CuBeGaSe3 in Cm, point defect H_{i}, in the growth that favours it most by r2SCAN with HSE06 band edges -> formation energy with Fermi level at valence band top (charge +1) 1.49 eV, formation energy with Fermi level at valence band top (charge -1) 2.76 eV
Dy2ZnS4 in Pnma, point defect Sm_{Dy}, site 4c at 0.23 0.25 0.49, in the growth that favours it most by r2SCAN with HSE06 band edges -> formation energy with Fermi level at valence band top (charge +2) 0.46 eV, formation energy with Fermi level at valence band top (charge 0) 0.13 eV
BaCu2GeS4 in P3121, N on S's site, site 6c at 0.09 0.76 0.5, in the growth that favours it most by r2SCAN with HSE06 band edges -> formation energy with Fermi level at valence band top (charge +1) 3.78 eV, formation energy with Fermi level at valence band top (charge 0) 2.79 eV, formation energy with Fermi level at valence band top (charge -1) 3.64 eV
2H-WSe2 in P63/mmc, point defect O_{i}, in the growth that favours it most by r2SCAN+rVV10 with HSE06 band edges (remark: further charges may be stable) -> formation energy with Fermi level at valence band top (charge 0) 2.18 eV, formation energy with Fermi level at valence band top (charge -2) 5.78 eV
ordered In0.75Ga0.25P in P-43m, point defect C_{P}, in the growth that favours it most by r2SCAN with HSE06 band edges -> formation energy with Fermi level at valence band top (charge 0) 2.96 eV, formation energy with Fermi level at valence band top (charge -1) 3.02 eV
KTaP2O6(P2O7) in P212121, point defect V_{O}, site 4a at 0.1 0.4 0.92, in the growth that favours it most by r2SCAN with HSE06 band edges (remark: further charges may be stable) -> formation energy with Fermi level at valence band top (charge +2) -4.24 eV, formation energy with Fermi level at valence band top (charge +1) -1.54 eV, formation energy with Fermi level at valence band top (charge 0) 0.61 eV
Sr6Y2Ga4O15 in C2, point defect Si_{Ga}, site 4c at 0.01 0.51 0.23, in the growth that favours it most by r2SCAN with HSE06 band edges (remark: further charges may be stable) -> formation energy with Fermi level at valence band top (charge +1) -3.17 eV
ZnTe in P63mc, point defect O_{Te}, site 2b at 1/3 2/3 0.84, in the growth that favours it most by r2SCAN+rVV10 with HSE06 band edges -> formation energy with Fermi level at valence band top (charge 0) 1.61 eV, formation energy with Fermi level at valence band top (charge -1) 3.42 eV, formation energy with Fermi level at valence band top (charge -2) 5.59 eV
AgCuAl2Te4 in I-42m, point defect Mg_{Al}, in the growth that favours it most by r2SCAN+rVV10 with HSE06 band edges (remark: further charges may be stable) -> formation energy with Fermi level at valence band top (charge -1) 0.62 eV
MgCN2 in R-3m, Ce on Mg's site, in the growth that favours it most by r2SCAN with HSE06 band edges -> formation energy with Fermi level at valence band top (charge +2) -1.61 eV, formation energy with Fermi level at valence band top (charge +1) -0.77 eV, formation energy with Fermi level at valence band top (charge -1) 6.67 eV, formation energy with Fermi level at valence band top (charge -2) 11.60 eV, formation energy with Fermi level at valence band top (charge -3) 16.65 eV, formation energy with Fermi level at valence band top (charge -4) 22.33 eV
ZnSnAsP in I212121, C on As's site, in the growth that favours it most by r2SCAN with HSE06 band edges -> formation energy with Fermi level at valence band top (charge 0) 2.89 eV, formation energy with Fermi level at valence band top (charge -1) 2.91 eV
MgCdTe2 in P-4m2, Cd vacancy, in the growth that favours it most by r2SCAN+rVV10 with HSE06 band edges (remark: further charges may be stable) -> formation energy with Fermi level at valence band top (charge +3) 1.75 eV, formation energy with Fermi level at valence band top (charge +2) 1.54 eV, formation energy with Fermi level at valence band top (charge 0) 2.35 eV, formation energy with Fermi level at valence band top (charge -1) 2.69 eV, formation energy with Fermi level at valence band top (charge -2) 3.83 eV